Formula	Case	Functional	Remark	net force on the projectile [eV/Å]	rNN(projectile–C) [Å]	Instantaneous penetration depth of the projectile from the topmost host atom (negative above it) [Å]	Ek(projectile) [eV]
freestanding graphene	one impact of a neutral 25 eV F atom, incident along the normal, on a line that passes 1.10 Å from C at the top and 1.11 Å from C at the top, slab at 0 K, at the moment of the greatest force on the projectile	r²SCAN molecular dynamics	one trajectory, not a mean	25.3	1.33	-0.62	9.91